{"compound": "As1 In3 O7", "space_group": "#63", "method": "DFT-HSE06", "calculated bandgap [eV]": 2.57}